Simulation summary

* ordered Cd0.75Zn0.25Te (R3m, rhombohedral): PBEsol elastic constant C13 28.92 GPa, elastic constant C33 74.66 GPa, elastic constant C44 13.67 GPa, Poisson's ratio (Hill average) 0.337, longitudinal speed of sound in a polycrystal 3.308 km/s, transverse speed of sound in a polycrystal 1.639 km/s
* Ru2GeZn (P4/mmm, tetragonal): HSE06 elastic constant C13 138.2 GPa, elastic constant C33 296.3 GPa, elastic constant C44 110.1 GPa, Poisson's ratio (Hill average) 0.286, longitudinal speed of sound in a polycrystal 5.754 km/s, transverse speed of sound in a polycrystal 3.151 km/s
* BeCd2Zn5S8 (beryllium cadmium zinc sulfide) (R3m, rhombohedral): PBEsol elastic constant C13 47.90 GPa, elastic constant C33 145.4 GPa, elastic constant C44 24.97 GPa, Poisson's ratio (Hill average) 0.326, longitudinal speed of sound in a polycrystal 5.141 km/s, transverse speed of sound in a polycrystal 2.614 km/s
* RbLiHgSe2 (rubidium lithium mercury selenide) (I-4m2, tetragonal): PBEsol elastic constant C13 14.01 GPa, elastic constant C33 37.14 GPa, elastic constant C44 9.19 GPa, Poisson's ratio (Hill average) 0.278, longitudinal speed of sound in a polycrystal 2.710 km/s, transverse speed of sound in a polycrystal 1.503 km/s
* LiZn2AlSe4 (lithium zinc aluminum selenide) (I-42m, tetragonal): HISS elastic constant C13 45.42 GPa, elastic constant C33 77.87 GPa, elastic constant C44 36.97 GPa, Poisson's ratio (Hill average) 0.294, longitudinal speed of sound in a polycrystal 4.535 km/s, transverse speed of sound in a polycrystal 2.451 km/s
* Cd5OS4 (I-4m2, tetragonal): PBEsol elastic constant C13 61.22 GPa, elastic constant C33 70.64 GPa, elastic constant C44 22.99 GPa, Poisson's ratio (Hill average) 0.387, longitudinal speed of sound in a polycrystal 4.158 km/s, transverse speed of sound in a polycrystal 1.786 km/s
* intermetallic Ir2ZnGa (P4/mmm, tetragonal): HSE06 elastic constant C13 170.6 GPa, elastic constant C33 361.5 GPa, elastic constant C44 122.5 GPa, Poisson's ratio (Hill average) 0.295, longitudinal speed of sound in a polycrystal 4.966 km/s, transverse speed of sound in a polycrystal 2.678 km/s
* CdIn2GeO6 (R-3, rhombohedral): PBEsol elastic constant C13 70.66 GPa, elastic constant C33 209.7 GPa, elastic constant C44 48.38 GPa, Poisson's ratio (Hill average) 0.307, longitudinal speed of sound in a polycrystal 5.703 km/s, transverse speed of sound in a polycrystal 3.006 km/s